DFT results

r2SCAN-L gives Cs2P2S6 in Immm a mean shielding of ³¹P of 261 ppm and a spread of ³¹P's shielding between its sites of 0 ppm.